| Formula | Case | Method | Remark | Result |
|---|---|---|---|---|
| oxygen vacancy in amorphous InGaZnO<sub>4</sub> (cooling rate 270 K/ps) | 168-atom model no. 3, E<sub>F</sub> = E<sub>CBM</sub>, chemical potential from ½O<sub>2</sub> | HSE06 (relaxed in HSE06) | a learned potential made the glass; not checked against measurements | defect formation energy at the lowest-energy site, q = +2 2.40 eV; defect formation energy at the lowest-energy site, q = 0 2.01 eV |
| oxygen vacancy in amorphous indium–zinc oxide (In:Zn atomic ratio 1:1) | 162-atom model no. 5, E<sub>F</sub> = E<sub>CBM</sub>, chemical potential from ½O<sub>2</sub> | HISS | a learned potential made the glass; not checked against measurements; corrected for the glass's own relaxation | defect formation energy at the lowest-energy site, q = +2 2.51 eV |
| an O vacancy in amorphous Ga-Zn oxide (Ga:Zn = 2:1) | 168-atom sample no. 1, Fermi level at the conduction band minimum, against ½O2 | DD-PBE0 | a learned potential made the glass; not checked against measurements | defect formation energy at the lowest-energy site, q = +2 4.32 eV; defect formation energy at the lowest-energy site, q = 0 2.87 eV |
| amorphous indium gallium zinc oxide (In:Ga:Zn = 1:3:6 in atomic ratio) with interstitial hydrogen | 154-atom model no. 5, E<sub>F</sub> = E<sub>CBM</sub>, chemical potential from ½H<sub>2</sub> | HISS | a learned potential made the glass; not checked against measurements | defect formation energy at the lowest-energy site, q = +1 -0.84 eV; formation energy at the energetically preferred site for net charge -1, taking only the hydride form for the -1 state -0.13 eV |